Computed values

Within r2SCAN meta-GGA, monoclinic Sc4GeAsSe2 (space group P2/m, monoclinic) is found to have an As 4s PDOS per atom integrated over occupied states of 1.6, an occupied As 4s band centre relative to EF of -11.53 eV, an As 4p PDOS per atom integrated over occupied states of 4.1, an occupied As 4p band centre relative to EF of -3.34 eV, a Se 4p PDOS per atom integrated over occupied states of 4.8 and an occupied Se 4p band centre relative to EF of -4.69 eV.
tetragonal BaPt2Zn4 (space group P4_2/mnm, tetragonal) was studied in r2SCAN meta-GGA, where its resistivity–mean free path product along the worst axis equals 23.0 ×10⁻¹⁶ Ω m².
monoclinic La6Co3Cu (space group P2_1/m, monoclinic) was studied in r2SCAN meta-GGA, where its ħω_p equals 1.50 eV, its rms Fermi velocity ⟨v_F²⟩^(1/2) equals 2.00 ×10⁵ m/s, its resistivity–mean free path product (ρλ) equals 48.2 ×10⁻¹⁶ Ω m², its minimum plasma frequency equals 1.10 eV, its Drude plasma energy (maximum over directions) equals 1.78 eV and its resistivity scaling figure of merit ρλ for the best axis equals 35.8 ×10⁻¹⁶ Ω m².
Within HSE06 hybrid DFT, triclinic BaAg2VSeS3 (space group P1, triclinic) is found to have a calculated energy band gap of 0.4 eV.